Calculated properties

Within r²SCAN ΔSCF on r²SCAN+rVV10 geometries, a surface Ti atom (bonded to 6 O; 1.5 Å below the adsorbate-free surface's top heavy atom) beside the adsorbed product of the step O-H* + TiCl4 → O-TiCl3* + HCl on TiO₂(001) (anatase, hydroxylated, terminal OH at 4.7 nm⁻²) (adsorbate coverage of 0.78 per nm²) (remark: its lab check passed, but had no case like this; the real surface's full reconstruction is left out; the product may have lower forms; less sure for a transition metal in a compound) is found to have an initial-state component of the Ti 2p3/2 binding energy shift with respect to the substrate line of -0.21 eV. Within r²SCAN ΔSCF on r²SCAN+rVV10 geometries, a Ti atom (bonded to 4 Cl, and to 3 O of the surface) of intact adsorbed TiCl4 on clean (0001)-oriented α-Al₂O₃ surface (adsorbate coverage of 0.73 per nm²) (remark: not checked against measurements; partly dissociated, with a bond stretched by over 18%; less sure for a transition metal in a compound) is found to have a ΔBE_initial(Ti 2p3/2) vs. Ti bonded to 4 Cl in TiCl₄(g) of 0.31 eV. Within r²SCAN ΔSCF on r²SCAN+rVV10 geometries, a surface Ti atom (bonded to 5 N, and to O of the adsorbate; 0.5 Å above the adsorbate-free surface's top heavy atom) beside the adsorbed product of the step RuO4 → RuO3* + O* on clean TiN(100) (adsorbate coverage of 0.86 per nm²) (remark: its lab check passed, but had no case like this; may be in another magnetic state; the product may have lower forms) is found to have an initial-state component of the Ti 2p3/2 binding energy shift with respect to the substrate line of -0.73 eV.